compound, space group, functional, lowest optical phonon at the zone centre (negative if imaginary) [cm⁻¹]
Hg₂SSe, "P3m1, #156", PET-MAD-S 1.6 (machine-learned potential), 24.36
SnZrSe₄, "P2/m, #10", optB88-vdW, 23.21
AlIn₂Cu₃O₆, "C2/m, #12", MACE-MPA-0+D3(BJ) (machine-learned potential), 69.14
RuMnP₂, "Pmc2₁, #26", MACE-MPA-0 (machine-learned potential), 117.7
Fe2CoNi, P4/mmm, LDA, 163.0
NbTaSi, "P3m1, #156", PBE, 131.4
ScYN₂, "C2/m, #12", PBEsol, 101.0
SnGe₂SeTe₂, "Cm, #8", PBEsol, 45.64
Ti₂ZrN₃, "Immm, #71", PBE, 179.7
CdHg2STe2, P3m1, PET-MAD-S 1.6 (machine-learned potential), 15.79
Rb2KScH6, Fm-3m, PET-MAD-S 1.6 (machine-learned potential), 69.44
InMo₃Te₃, "P6₃/m, #176", r²SCAN, 25.89